## α-cristobalite SiO2(101) with 4.9 single silanols per nm², reaction Zn-O-H* + TiCl4 → Zn-O-TiCl3* + HCl (next cycle's ligand exchange; following O-H* + ZnMe2 → O-ZnMe* + CH4 and then O-ZnMe* + H2O → O-Zn(OH)* + CH4; the grafted Zn is bonded to one O and one OH of the surface), 1.63 nm² cell
HSE06-D3(BJ)//r2SCAN+rVV10 results
theoretical thin-slab band gap including surface states before the reaction: 6.74 eV
vacuum-aligned highest occupied eigenvalue of the initial slab: -8.38 eV
lowest unoccupied eigenvalue of the slab prior to the step (E_vac = 0): -1.64 eV

## H/Si(110) at a coverage of one H on every top-layer Si atom, etch step (*Si)(*SiH)2SiH + H2O(g) + NH3(g) → (*Si)(*SiH)2Si(OH) + H2(g) + NH3(g) (H2O replacing H, with NH3 as the proton's relay), 1.25 nm² cell
HSE06-D3(BJ)//r2SCAN+rVV10 results
remark: its k-points omit Γ, so the gap may be too wide
theoretical band gap of the thin slab before the reaction step, including surface states: 2.51 eV
pre-reaction highest occupied energy level of the slab with respect to vacuum: -5.54 eV
vacuum-referenced lowest unoccupied eigenvalue of the slab prior to the step: -3.03 eV
theoretical transition-state bandgap of the thin slab with surface states: 2.38 eV
theoretical band gap Eg of the thin slab after reaction (surface states included, any gas-phase product removed): 2.50 eV
E_HOMO of the reacted slab (E_vac = 0, any gas product removed): -5.61 eV